{"formula": "Al-terminated NiAl(100) slab with one Ti atom substituted for Al in its uppermost atomic plane", "xc": "rev-vdW-DF2", "remark": "this method missed its lab check on pure metals", "segregation energy (from the like site 5.7 Å deep, negative if this site is favored) [eV]": -0.12}